Simulation summary

With HSE06, we obtain for CsHgInCl6 (cesium mercury indium chloride) in P312, No. 149 a formation energy of -1.3 eV/atom.

With PBEsol, we obtain for EuMgBi2 in I4/mmm a G_Hill of 26.23 GPa, a Hill-averaged Young's modulus of 64.11 GPa, a stiffness matrix element C11 of 80.66 GPa, a stiffness matrix element C12 of 33.23 GPa, a stiffness matrix element C13 of 23.63 GPa and a stiffness matrix element C33 of 43.90 GPa.